First-principles data

- gas-phase abstraction TS connecting the reactants PtCl2(CO)2 + GeH3 to the products PtCl(CO)2 + GeH3Cl, reaction path with spin multiplicity 2: ωB97X-D3(BJ) Pt-Cl distance (breaking bond) 2.54 Å, Pt-Cl Mayer bond order (breaking bond) 0.42, Ge-Cl distance (forming bond) 2.45 Å, Ge-Cl Mayer bond order (forming bond) 0.52
- single Ag atom adsorbed on monolayer 1T-PtS$_2$: r2SCAN+rVV10 (remark: may depend on the cell and k-mesh) distance to the nearest S atom (at its lowest site) 2.60 Å, height above the clean surface's outermost atom (at its lowest site) 1.73 Å, Bader charge (at its lowest site) 0.44 e, magnitude of its Hirshfeld spin moment (at its lowest site) 0.08 μB
- theta-Al$_2$O$_3$, magnesium replacing aluminum (Mg$_{\mathrm{Al}}$), charge 0, spin 1/2, on the Al site with 6 O at a mean 1.93 Å, about C1 symmetry, nucleus: Al with 4 O at 1.73 to 1.83 Å, 1.83 Å from the atom with the most spin: DD-PBE0 on HSE06 geometries (remark: HSE06, which gave the structure, may spread the hole too far; the isotropic part lacks core polarization) isotropic ²⁷Al hyperfine coupling a -23.2 MHz, axial ²⁷Al hyperfine coupling b (A∥ = a + 2b) 1.40 MHz
- polar orthorhombic (Pca21) Hf0.75Zr0.25O2 with uncompensated vacancies on 6.25% of the O sites, stress-free, one quasi-random Hf24Zr8O60 cell, uniform polarization reversal with oxygen crossing the cation planes, through Pbcm: DFT (LDA) (remark: the same calculation in r2SCAN+rVV10 missed its lab check; real films switch at far lower fields) intrinsic coercive field from the path's steepest slope (forward) 13.5 MV/cm, intrinsic coercive field from the path's steepest slope (backward) 12.4 MV/cm
- MgF2 (space group P42/mnm), rutile-type structure, in shear on (010) along [001], other stresses relaxed: DFT (r2SCAN) volume change (at 38.5% shear strain) 1.0 %, volume change (at 40.2% shear strain) 1.3 %, volume change (at 42% shear strain) 2.0 %
- Mg-Mo co-doped h-BN-like AlN (6.25% Mg, 2.08% Mo of cation sites), constrained to be planar, stress-free, Al$_{44}$Mg$_3$MoN$_{48}$ SQS supercell, one configuration: HSE06 on r2SCAN+rVV10 geometries (remark: not checked against measurements) highest filled level relative to the wurtzite phase's (aligned at the anions) 0.94 eV, lowest empty level relative to the wurtzite phase's (aligned at the anions) 0.04 eV
- β-Si$_3$N$_4$ (0001) surface without adsorbates, surface N atom (bonded to 2 Si, and to Si of the adsorbate; 0.2 Å below the adsorbate-free surface's top heavy atom) beside intact adsorbed Si(OEt)4, adsorbate coverage of 0.67 per nm²: r2SCAN+rVV10 (remark: the surface is metastable, as it has a lower form; partly dissociated, with a bond stretched by over 18%) shortest bond length N-Si 1.72 Å, longest bond length N-Si 1.75 Å, bond length N-Si (to the adsorbate) 1.75 Å
- gas-phase ligand exchange MoCp2Cl2 + Al(CH3)3 → Mo(CH3)Cp2Cl + Al(CH3)2Cl: ωB97X-D3(BJ) (remark: spin-contaminated) activation entropy at 298 K and 1 bar (from separated reactants, singlet path) -184.3 J/(mol K), zero-point contribution to the activation enthalpy (from separated reactants, singlet path) 1.5 kJ/mol